DFT results

Calculations on triclinic AgSnF6 (space group No. 2) with r2SCAN yield a net magnetic moment of 0.00 μB per atom.

With r2SCAN, we obtain for tetragonal PdF2 a net magnetic moment of 0.00 μB per atom.